DFT results

Task: estimate the TASK result for AlInScN3 (space group #156).
Answer: calculated E_g 2.53 eV

Task: estimate the LAK result for ZnRu2W (space group #225) (7.5 GPa).
Answer: calculated E_g 0.00 eV